Computed values

When Y2Ag3Zn (Fmmm) is calculated with r2SCAN meta-GGA, the V_zz at the Zn nucleus is 8.96 ×10²¹ V/m², the asymmetry parameter of the electric field gradient at Zn is 0.06, the modulus of the zinc nuclear quadrupole coupling e²Qq/h is 26.4 MHz and the highest Zn NQR frequency is 7.93 MHz. We ran r2SCAN meta-GGA on tetragonal NbPd14In (P4/mmm, no. 123) and found that its V_zz at the Nb nucleus is -3.02 ×10²¹ V/m², its asymmetry parameter of the electric field gradient at Nb is 0.00, its modulus of the niobium nuclear quadrupole coupling e²Qq/h is 23.4 MHz, its highest Nb NQR frequency is 3.90 MHz, its V_zz at the In nucleus is -0.90 ×10²¹ V/m² and its asymmetry parameter of the electric field gradient at In is 0.00. We ran r2SCAN meta-GGA on AgPdZr2F11 (C2/m) and found that its V_zz at the Ag nucleus is 8.17 ×10²¹ V/m², its asymmetry parameter of the electric field gradient at Ag is 0.06, its V_zz at the Zr nucleus is 6.39 ×10²¹ V/m², its asymmetry parameter of the electric field gradient at Zr is 0.92, its modulus of the zirconium nuclear quadrupole coupling e²Qq/h is 27.2 MHz and its highest Zr NQR frequency is 7.28 MHz. We ran r2SCAN meta-GGA on tetragonal RbInH4 (I4_1/a, no. 88) and found that its V_zz at the Rb nucleus is -0.92 ×10²¹ V/m², its asymmetry parameter of the electric field gradient at Rb is 0.00, its modulus of the rubidium nuclear quadrupole coupling e²Qq/h is 2.98 MHz, its highest Rb NQR frequency is 1.49 MHz, its V_zz at the In nucleus is 2.46 ×10²¹ V/m² and its asymmetry parameter of the electric field gradient at In is 0.00. When monoclinic Nb5Ru6In (P2/m, no. 10) is calculated with r2SCAN meta-GGA, the V_zz at the In nucleus is -3.56 ×10²¹ V/m², the asymmetry parameter of the electric field gradient at In is 0.53, the modulus of the indium nuclear quadrupole coupling e²Qq/h is 66.4 MHz and the highest In NQR frequency is 10.8 MHz. We ran r2SCAN meta-GGA on cubic YRuIn3 (Pm-3m, no. 221) and found that its V_zz at the Y nucleus is 7.26 ×10²¹ V/m², its asymmetry parameter of the electric field gradient at Y is 0.00, its V_zz at the Ru nucleus is 2.09 ×10²¹ V/m², its asymmetry parameter of the electric field gradient at Ru is 0.00, its modulus of the ruthenium nuclear quadrupole coupling e²Qq/h is 23.2 MHz and its highest Ru NQR frequency is 6.97 MHz. We ran r2SCAN meta-GGA on orthorhombic Pb3ZrTi2O9 (Pmm2, no. 25) and found that its V_zz at the Zr nucleus is -7.63 ×10²¹ V/m², its asymmetry parameter of the electric field gradient at Zr is 0.35, its modulus of the zirconium nuclear quadrupole coupling e²Qq/h is 32.5 MHz, its highest Zr NQR frequency is 9.52 MHz, its V_zz at the Ti nucleus is -3.31 ×10²¹ V/m² and its asymmetry parameter of the electric field gradient at Ti is 0.16. When tetragonal Cu2AuGa (I-4m2, no. 119) is calculated with r2SCAN meta-GGA, the V_zz at the Ga nucleus is -0.32 ×10²¹ V/m², the asymmetry parameter of the electric field gradient at Ga is 0.00, the modulus of the gallium nuclear quadrupole coupling e²Qq/h is 1.30 MHz and the highest Ga NQR frequency is 0.652 MHz.